DFT (r2SCAN) predicts that a Sb-on-P substitution (Sb_P) (4-fold site) in BaYMn4P4 in P4/mmm, No. 123 (1 of 16 replaced) has a near-Fermi-level density of states (DOS, window half-width ≈ 0.4 eV) of 0.461 states/eV per atom, a spin polarisation of the electronic states near the Fermi level of 7.12 %, a net magnetic moment of the simulation cell (spin only) of 33.98 μB and a largest atomic spin magnetic moment of 2.280 μB.